| Formula | Symmetry | Theory | Remark | ε∞ (isotropic average) | Directionally averaged long-wavelength refractive index |
|---|---|---|---|---|---|
| AgInGeTe4 | No. 82 | r²SCAN | doubtful | 9.372 | 3.061 |